Compound & Space group & System & Functional & Strain energy per atom [meV per atom] & Average of the two in-plane principal stresses (tension taken as positive) [GPa] \\
\hline
Mg2ZrPbO6 & R3 & +2% (0001) biaxial strain & PBEsol & 8.299 & 5.807 \\